Computed values

Calculations on a neutral Al vacancy (site 1 of 4) in InAl4Sb5 (Cm) (30-atom cell, from the pure elements) with MACE-MPA-0 (machine-learned potential) yield a formation energy of 1.61 eV. Calculations on a neutral H interstitial in AlSb (P3m1) (under +2.25% of biaxial strain in the (0001) plane, 36-atom cell, Sb-rich) with PET-OMat-S (machine-learned potential) yield a formation energy of 1.05 eV. With PET-OMat-S (machine-learned potential), we obtain for a neutral Sn vacancy in SnSi7 (P-43m) (32-atom cell, Sn-rich) a formation energy of 3.18 eV. With PW91, we obtain for C_Si⁰ (site 5 of 6) in monoclinic MoSi₃C₄ (Cm) (32-site supercell, all Δμ = 0 relative to the elemental phases) (remark: doubtful: it includes the strain energy of another functional's geometry) a formation energy of 4.22 eV. With PET-OMat-S (machine-learned potential), we obtain for Hᵢ⁰ in cubic AlF₃ (32-atom supercell, Al-rich conditions) a formation energy of 2.52 eV. Calculations on V_Ga⁰ in tetragonal CuGaI₄ (I4̄) (30-site supercell, all Δμ = 0 relative to the elemental phases) with PET-OMat-S+D3(BJ) (machine-learned potential) yield a formation energy of 3.21 eV. Calculations on W_Mg⁰ in tetragonal Sr₂MgWO₆ (I4/m) (40-site supercell, all Δμ = 0 relative to the elemental phases) with DFT-PBE (remark: doubtful) yield a formation energy of 4.16 eV. Calculations on V_Mo⁰ (site 1 of 2) in hexagonal ordered W₀.₂₅Mo₀.₇₅N (P6̄m2) (32-site supercell, all Δμ = 0 relative to the elemental phases) with DFT-PBE yield a formation energy of 0.82 eV. With DFT-PBE, we obtain for V_S⁰ (site 1 of 5) in trigonal HgZn₅S₅Te (P3m1) (36-site supercell, all Δμ = 0 relative to the elemental phases) a formation energy of 3.56 eV. With DFT-PBEsol, we obtain for V_Ti⁰ (site 3 of 3) in monoclinic ordered Hf₀.₅Ti₀.₅ (Cm) (36-atom supercell, Hf-rich conditions) a formation energy of 2.11 eV. With revTPSS, we obtain for a neutral Ca vacancy in CdCaO2 (P-4m2) (32-atom cell, from the pure elements) (remark: doubtful: it includes the strain energy of another functional's geometry) a formation energy of 8.90 eV. Calculations on a neutral Al vacancy (12-fold site) in La3Al11 (C2/m) (28-atom cell, La-rich) with DFT-PBEsol yield a formation energy of 0.87 eV. With DFT (r2SCAN), we obtain for V_O⁰ (next to 2 Hf and 1 Sn) in orthorhombic ordered HfSn₀.₅Ge₀.₅O₄ (Immm) (36-site supercell, all Δμ = 0 relative to the elemental phases) a formation energy of 4.96 eV. With DFT (LDA), we obtain for a neutral W-on-Mo antisite in WMo2Si6 (C222) (36-atom cell, from the pure elements) (remark: doubtful: it includes the strain energy of another functional's geometry) a formation energy of 0.57 eV. Calculations on V_Se⁰ (3-fold site) in rhombohedral MgIn₂Se₄ (R3̄m) (28-site supercell, all Δμ = 0 relative to the elemental phases) with rev-vdW-DF2 yield a formation energy of 2.24 eV. With DFT-PBE, we obtain for Ni_Co⁰ (next to 6 Co, 4 Mn and 2 Ni) in orthorhombic MnCo₂Ni (Pmm2) (32-site supercell, all Δμ = 0 relative to the elemental phases) a formation energy of -0.21 eV. Calculations on V_N⁰ (site 2 of 12) in triclinic In₄YGaAl₆N₁₂ (P1) (24-site supercell, all Δμ = 0 relative to the elemental phases) with DFT-PBEsol yield a formation energy of 3.71 eV. With DFT (LDA), we obtain for V_O⁰ (next to 1 Si) in tetragonal ordered Zn₂Ge₀.₅Si₀.₅O₄ (I4̄) (28-site supercell, all Δμ = 0 relative to the elemental phases) a formation energy of 5.49 eV. Calculations on Ga_P⁰ (site 2 of 2) in rhombohedral ordered GaP₀.₅As₀.₅ (R3m) (32-site supercell, all Δμ = 0 relative to the elemental phases) with SevenNet-l3i5+D3(BJ) (machine-learned potential) yield a formation energy of 1.51 eV. With rSCAN, we obtain for Sn_Ge⁰ (site 1 of 2) in orthorhombic ordered Sn₀.₂₅Ge₀.₇₅O₂ (Cmmm) (24-site supercell, all Δμ = 0 relative to the elemental phases) (remark: doubtful: it includes the strain energy of another functional's geometry) a formation energy of -0.02 eV. With DFT-PBE, we obtain for Cd_Pt⁰ in rhombohedral CdPtF₆ (R3̄) (32-site supercell, all Δμ = 0 relative to the elemental phases) (remark: doubtful: it includes the strain energy of another functional's geometry) a formation energy of 0.95 eV. With MACE-MPA-0 (machine-learned potential), we obtain for V_O⁰ (site 2 of 4) in orthorhombic HfTi₂GeO₈ (Cmm2) (24-site supercell, all Δμ = 0 relative to the elemental phases) a formation energy of 5.05 eV. With DFT (LDA), we obtain for Sn_Ge⁰ (site 1 of 2) in orthorhombic ordered Sn₀.₂₅Ge₀.₅Si₀.₂₅O₂ (Cmm2) (24-site supercell, all Δμ = 0 relative to the elemental phases) (remark: doubtful: it includes the strain energy of another functional's geometry) a formation energy of 0.29 eV. Calculations on V_Si⁰ (next to 4 Si) in trigonal ordered Si₀.₅Ge₀.₃₇₅Sn₀.₁₂₅ (P3m1) (32-site supercell, all Δμ = 0 relative to the elemental phases) with PET-MAD-S 1.6 (machine-learned potential) yield a formation energy of 3.05 eV. Calculations on V_Ru⁰ in tetragonal ThRu₂ (I4₁/amd) ((001) biaxial strain ε = +1%, 24-atom cell, Th-rich limit) with PET-OMat-S (machine-learned potential) yield a formation energy of 1.03 eV. Calculations on V_Mg⁰ in trigonal MgPbI₄ (P3̄m1) (24-site supercell, all Δμ = 0 relative to the elemental phases) with DFT (LDA) (remark: doubtful: it includes the strain energy of another functional's geometry) yield a formation energy of 4.84 eV. With DFT-PBE, we obtain for V_Zn⁰ (site 2 of 3) in trigonal BeZn₃S₃Se (P3m1) (32-site supercell, all Δμ = 0 relative to the elemental phases) (remark: doubtful: it includes the strain energy of another functional's geometry) a formation energy of 3.20 eV. Calculations on Si_Ge⁰ in trigonal ordered Si₀.₅Ge₀.₅ (P3̄m1) (36-atom supercell, Si-rich conditions) with DFT (r2SCAN) (remark: doubtful: it includes the strain energy of another functional's geometry) yield a formation energy of 0.11 eV. Calculations on Ga_Sb⁰ (next to 3 Ga and 1 In) in triclinic ordered In₀.₅Ga₀.₅Sb (P1) (36-site supercell, all Δμ = 0 relative to the elemental phases) with DFT (LDA) (remark: doubtful: it includes the strain energy of another functional's geometry) yield a formation energy of 1.22 eV. With DFT-PBEsol, we obtain for a neutral N interstitial in W (Im-3m) (32-atom cell, from the pure elements) a formation energy of 1.18 eV. Calculations on V_Te⁰ (next to 3 P) in a sheet of AsPTe₃ (30-site supercell, all Δμ = 0 relative to the elemental phases) with DFT (LDA) yield a formation energy of 1.80 eV. With DFT-PBE, we obtain for a neutral O vacancy (site 3 of 3) in Ta2O5 (Cmmm) (28-atom cell, Ta-rich) a formation energy of 2.31 eV.